Computed values

Hf at the coincidence interface of Cu(111) with Ti-terminated TiN(111), one solute atom per 0.66 nm², matched at 4:3 surface cells, rotated by 30°, TiN strained by -2.4% and -2.4% by PBEsol (remark: the same calculation in r2SCAN missed its lab check; an idealized interface, with no sites tried inside the TiN; the conductor would break within itself first) => Rice-Wang strengthening energy per solute atom (positive = strengthening, negative = embrittling), solute remaining on the TiN surface 1.20 eV
Be-doped Cu Σ5 (310)[001] symmetric tilt grain boundary (fcc), areal solute density 1/0.81 nm⁻² by r2SCAN (remark: only its sign was checked against measurements) => ΔW$_{sep}$ per solute atom (Rice-Wang), solute at the most stable site of either fracture surface, negative for embrittlement 0.46 eV, change in ideal work of separation per area, solute in its most stable free-surface site on either side 0.09 J m⁻²
Pd substituting for Al at the (211) twin boundary in θ-CuAl2, one solute atom per 0.74 nm² by RPBE (remark: not checked against measurements) => ΔW$_{sep}$ per solute atom (Rice-Wang), solute at the most stable site of either fracture surface, negative for embrittlement -0.09 eV
NiSi$_2$(111)/TiN(111) coincidence interface with Si and N terminations respectively, Sb on a Si site, solute coverage 1 atom per 0.88 nm², 7:12 coincidence cell, 10.9° rotation, TiN strained -2.8% and -2.8% by RPBE (remark: the same calculation in r2SCAN missed its lab check; an idealized interface, with no sites tried inside the TiN; the fracture surfaces are metastable; the conductor would break within itself first) => Rice-Wang strengthening energy per solute atom (positive = strengthening, negative = embrittling), solute remaining on the TiN surface -1.54 eV
tetragonal MoSi$_2$(110)/β-Si$_3$N$_4$(0001) coincidence interface with P substituting for Si, solute coverage 1 atom per 0.53 nm², 3:1 coincidence cell, 29.9° rotation, Si$_3$N$_4$ strained 3.1% and 2.8% by r2SCAN (remark: this method missed its lab check; an idealized interface, with no sites tried inside the Si3N4; the fracture surfaces are metastable) => Rice-Wang strengthening energy per solute atom (positive = strengthening, negative = embrittling), solute remaining on the MoSi$_2$ surface 0.33 eV, shift in the work of separation per unit interface area due to segregation, for cleavage leaving the solute on MoSi$_2$ 0.10 J m⁻²